AlGaO3 [R-3], (11-20) facet, thickness t = 9.9 Å
functional: PBE+D3(BJ)
E_vac − E_CBM: 5.03 eV

Mg4CdSe5 [R3m], (11-20) surface, 4.3 Å film
functional: PBE
E_vac − E_CBM: 3.49 eV

Ga2TeSe [R3m], sheet, 2 layers
functional: PBEsol+D3
remark: doubtful
E_vac − E_CBM: 3.86 eV

B2NP [R3m], (11-20) surface, 8.7 Å film
functional: optB88-vdW
E_vac − E_CBM: 4.59 eV

ordered Hg0.5Zn0.5S0.5Se0.5 [R3m], (11-20) facet, thickness t = 16.3 Å
functional: PBEsol
E_vac − E_CBM: 4.84 eV

SiP2 [Pbam], ultrathin sheet, 3-layer slab
functional: HSE06
E_vac − E_CBM: 3.98 eV

3R-WS2 [R3m], ultrathin sheet, 2-layer slab
functional: PBE0@PBE
remark: doubtful
E_vac − E_CBM: 3.23 eV

GaInO3, slab model of the (100) surface, approximately 13 Å thick, indexed in the unit cell of the ordered structure
functional: r2SCAN
E_vac − E_CBM: 4.55 eV

ordered Ga0.4Al0.6Sb [Imm2], (100) facet, thickness t = 8.7 Å
functional: PBEsol
E_vac − E_CBM: 4.14 eV

TiGeO4 [Cmmm], (010) facet, thickness t = 13.0 Å
functional: PBEsol
E_vac − E_CBM: 6.60 eV

xenotime YPO4, (110) facet, thickness t = 4.9 Å
functional: LDA
E_vac − E_CBM: 3.24 eV

ordered AlP0.5Sb0.5 [R3m], (11-20) facet, thickness t = 16.6 Å
functional: PBE
E_vac − E_CBM: 4.22 eV

GeSc2SeTe3 [Imm2], (010) facet, thickness t = 8.7 Å
functional: LDA
E_vac − E_CBM: 4.50 eV

ordered In0.5Ga0.5P [P3m1], (11-20) facet, thickness t = 4.0 Å
functional: r2SCAN
E_vac − E_CBM: 3.74 eV

Li2TiF6 [P42/mnm], (001) surface, 8.9 Å film
functional: PBEsol
E_vac − E_CBM: 3.64 eV

Sn2Ge6S3Se5 [Pm], sheet, 2 layers
functional: LDA
remark: doubtful: the reference from which the result counts may be unsound
E_vac − E_CBM: 3.94 eV